Simulation summary

- orthorhombic LaCu6: r2SCAN meta-GGA mean Bader basin volume (La) 19.9 Å³, mean Bader basin volume (Cu) 14.1 Å³
- GaVO3 (space group Pnma): r2SCAN+U mean Bader basin volume (Ga) 7.9 Å³, mean Bader basin volume (V) 8.0 Å³, mean Bader basin volume (O) 11.3 Å³
- Y3Cu4Si2 (space group C2/m): r2SCAN meta-GGA mean Bader basin volume (Y) 15.3 Å³, mean Bader basin volume (Cu) 18.5 Å³, mean Bader basin volume (Si) 23.0 Å³
- HgReO4Cl (space group C2/m): r2SCAN+rVV10 mean Bader basin volume (Hg) 21.3 Å³, mean Bader basin volume (Re) 11.6 Å³, mean Bader basin volume (O) 16.4 Å³, mean Bader basin volume (Cl) 31.6 Å³
- C7H15ClN2O (space group P2_1): r2SCAN+rVV10 mean Bader basin volume (C) 8.5 Å³, mean Bader basin volume (H) 5.7 Å³, mean Bader basin volume (O) 16.9 Å³, mean Bader basin volume (N) 15.7 Å³, mean Bader basin volume (Cl) 33.4 Å³
- Mn6Co5Rh (space group Immm): r2SCAN meta-GGA mean Bader basin volume (Mn) 10.5 Å³, mean Bader basin volume (Co) 12.6 Å³, mean Bader basin volume (Rh) 16.7 Å³
- Gd2AsCl2 (space group P-3m1): r2SCAN+rVV10 mean Bader basin volume (Gd) 18.0 Å³, mean Bader basin volume (As) 31.1 Å³, mean Bader basin volume (Cl) 31.6 Å³
- Sc8Cu2In (space group C2/m): r2SCAN meta-GGA mean Bader basin volume (Sc) 16.0 Å³, mean Bader basin volume (Cu) 32.1 Å³, mean Bader basin volume (In) 43.2 Å³
- Fe3Zn4 (space group P63/m): r2SCAN meta-GGA mean Bader basin volume (Fe) 12.3 Å³, mean Bader basin volume (Zn) 13.4 Å³
- Sr5Ni2 (space group C2/c): r2SCAN meta-GGA mean Bader basin volume (Sr) 29.2 Å³, mean Bader basin volume (Ni) 52.1 Å³
- Na2CdGeS4 (space group I-4): r2SCAN+rVV10 mean Bader basin volume (Na) 10.4 Å³, mean Bader basin volume (Cd) 20.2 Å³, mean Bader basin volume (Ge) 12.9 Å³, mean Bader basin volume (S) 34.9 Å³
- SrPdPt3B (space group P6/mmm): r2SCAN meta-GGA mean Bader basin volume (Sr) 16.9 Å³, mean Bader basin volume (Pd) 18.3 Å³, mean Bader basin volume (Pt) 19.6 Å³, mean Bader basin volume (B) 6.3 Å³
- Ba6In2O (space group P2_1/c): r2SCAN meta-GGA mean Bader basin volume (Ba) 34.9 Å³, mean Bader basin volume (In) 63.6 Å³, mean Bader basin volume (O) 16.7 Å³
- La2ScInO6 (space group P21/c): r2SCAN meta-GGA mean Bader basin volume (La) 18.2 Å³, mean Bader basin volume (Sc) 8.2 Å³, mean Bader basin volume (In) 11.2 Å³, mean Bader basin volume (O) 13.5 Å³
- C8H8O4W (space group Aea2): r2SCAN+rVV10 mean Bader basin volume (W) 12.1 Å³, mean Bader basin volume (H) 6.2 Å³, mean Bader basin volume (C) 10.4 Å³, mean Bader basin volume (O) 20.0 Å³
- ZrTiNi (space group P4/nmm): r2SCAN meta-GGA mean Bader basin volume (Zr) 17.4 Å³, mean Bader basin volume (Ti) 11.2 Å³, mean Bader basin volume (Ni) 23.2 Å³